First-principles data

[RPA@r²SCAN] Nb2SeS [Pmm2, #25]: mixing energy relative to NbS and NbSe in the P-6m2 structure = -9.380 meV/atom